{"compound": "LiCd2In5As4Te4", "space_group": "#113", "method": "r²SCAN", "energy of formation [eV/atom]": -0.5}
{"compound": "LiTaB3", "space_group": "#166", "method": "r²SCAN", "density [g/cm³]": 7.08, "energy above competing phases [meV/atom]": 29, "cohesive energy [eV/atom]": 6.16, "states at Fermi level [per eV per atom]": 0.21}
{"compound": "MnCo2Ir6", "space_group": "#63", "method": "r²SCAN", "volume [Å³/atom]": 13}
{"compound": "Ca2Ni17", "space_group": "#166", "method": "r²SCAN", "largest atomic moment [μB]": 0.74, "magnetisation [T]": 0.51, "size of the spin polarisation at Fermi level [%]": 67, "lead of parallel spins over the best other order [meV per magnetic atom]": 48}
{"compound": "YIn30MoSe40S8", "space_group": "#1", "method": "r2SCAN+rVV10", "remark": "the magnetic order is undecided", "largest atomic moment [μB]": 1.98, "magnetisation [T]": 0.02, "lead of parallel spins over the best other order [meV per magnetic atom]": 0.0}
{"compound": "Ni4Al5S", "space_group": "I4/mmm", "method": "r²SCAN", "volume [Å³/atom]": 14}
{"compound": "InAl6Sb7", "space_group": "#173", "method": "r2SCAN+rVV10", "bulk modulus [GPa]": 56}
{"compound": "FeCo3", "space_group": "#225", "method": "r²SCAN", "density [g/cm³]": 8.64, "energy above competing phases [meV/atom]": 29, "cohesive energy [eV/atom]": 4.79, "states at Fermi level [per eV per atom]": 0.89}
{"compound": "Tl3SbS3", "space_group": "#160", "system": "(0001)-oriented surface", "method": "r2SCAN+rVV10", "surface energy [J/m2]": 0.3}
{"compound": "Ti7Ni3Pt6N3", "space_group": "#221", "method": "GGA-PBEsol", "density [g/cm³]": 11.99, "states at Fermi level [per eV per atom]": 0.70}
{"compound": "Ho3Pt", "space_group": "Pnma", "system": "(031) surface", "method": "r²SCAN", "work function [eV]": 3.4}
{"compound": "AcInN2", "space_group": "Pna21", "method": "HSE", "calculated band gap [eV]": 1.7}
{"compound": "CrOF", "space_group": "#59", "method": "r2SCAN+U+rVV10", "bulk modulus [GPa]": 84}
{"compound": "NaCaSiTe3", "space_group": "#12", "method": "r²SCAN", "calculated band gap [eV]": 2.2}
{"compound": "Ge3Si", "space_group": "#115", "method": "r2SCAN+rVV10", "bulk modulus [GPa]": 80}
{"compound": "Mg2Ni3Pt", "space_group": "#63", "system": "(010)-oriented surface", "method": "r²SCAN", "surface energy [J/m2]": 1.6}
{"compound": "La5Ni2Si3", "space_group": "#63", "method": "r²SCAN", "shear modulus [GPa]": 22, "Young's modulus [GPa]": 57}
{"compound": "YMoO3", "space_group": "#62", "method": "r2SCANh", "calculated least direct gap [eV]": 2.53, "calculated band gap with spin-orbit coupling [eV]": 2.53, "density [g/cm³]": 6.38}
{"compound": "ZnGaAlO4", "space_group": "Imma", "method": "HSE", "calculated least direct gap [eV]": 5.17, "calculated band gap with spin-orbit coupling [eV]": 5.09, "density [g/cm³]": 5.43, "energy above competing phases [meV/atom]": 7}
{"compound": "Tl2Pb2Te3", "space_group": "R-3m", "method": "r²SCAN", "density [g/cm³]": 8.04, "energy above competing phases [meV/atom]": 9, "cohesive energy [eV/atom]": 2.81}
{"compound": "HoNi2B2", "space_group": "C2/c", "system": "(11-1) surface, no spin", "method": "r²SCAN", "surface energy [J/m2]": 1.9}
{"compound": "Ni2GaSi3", "space_group": "P-4m2", "method": "r²SCAN", "bulk modulus [GPa]": 163}
{"compound": "Ca7Mg16PtF48", "space_group": "#8", "method": "r2SCAN0", "volume [Å³/atom]": 13}
{"compound": "CaGa3Si", "space_group": "#107", "system": "(101)-oriented surface", "method": "r²SCAN", "surface energy [J/m2]": 0.7}